First-principles data

Crystal & Space group & Case & Method & Remark & Result \\
\hline
magnesium metagermanate (MgGeO₃) & R3 & -2.4% isotropic strain within the (0001) plane & r²SCAN & doubtful & hole effective mass m_h* harmonically averaged over directions 2.151 m_e \\
lutetium oxybromide (LuOBr) & Pmmn & lattice parameters set to ScOBr values & HLE17 & - & CBM effective mass 0.90 m_e \\